First-principles data

crystal & symmetry & theory & result \\
\hline
ordered In$_{0.5}$Al$_{0.5}$As$_{0.5}$P$_{0.5}$ & No. 156 & HSE06@PBE & computed widest gap in the density of states around E$_F$ 2.043 eV; computed energy gap between occupied and unoccupied states 2.043 eV \\
Ni$_3$Al$_2$Sb$_2$ & No. 8 & DFT-PBE & atomic volume 16.3 Å³ per atom \\